First-principles data

[PBE0-D3(BJ)//ωB97X-D3(BJ)] dissociative electron ionisation of an isolated SnFCl₃ molecule giving neutral SnCl₃, F⁺ and 2 outgoing electrons (remark: not checked against measurements): Eth (thermochemical, 0 K) = 21.85 eV
[rev-vdW-DF2] AlHCl₂/W(110): ΔE_ZPE upon adsorption = 0.03 eV, Bader net charge Q_ads = -0.42 e, adsorption-induced work function shift Δφ for a surface area of 1.14 nm² per adsorbate = 0.28 eV, largest harmonic frequency of the adsorbed species = 1522 cm⁻¹
[ωB97M-V/SMD//B3LYP-D4 with no outer waters] aqueous-phase [Ge(C₂O₄)₂(H₂O)₂], octahedral, singlet, ligand bound by 4 carboxyl O; ligand, in any protonation state: oxalate: ε_HOMO = -10.692 eV, lowest virtual orbital energy εL (possibly a diffuse state) = 0.344 eV, solvation energy from a continuum solvent model = -276.1 kJ mol⁻¹, total dipole μ_tot = 21.34 D
[DFT (r2SCAN)] Si at the Σ3 (112) symmetric tilt boundary with a [11̄0] tilt axis in fcc copper, 1.6 solute atoms per nm² (remark: this method missed its lab check): segregation energy at the most favorable segregation site, referenced to the lowest-energy bulk Cu site (negative means segregation is favorable) = -0.16 eV